Computed values

formula; symmetry; method; longitudinal speed of sound in a polycrystal [km/s]; transverse speed of sound in a polycrystal [km/s]; elastic Debye temperature [K]
CdMg4O6Zn; C2/m; DFT (PBEsol); 7.262; 4.063; 624.0
B3GaN4; P-43m; PET-OMAD-S (machine-learned potential); 11.52; 7.032; 1201